{"formula": "Co2 Fe1 Pd2", "sg": "I4/mmm, no. 139", "xc": "DFT-PBE", "V/N [Å³ per atom]": 13.0}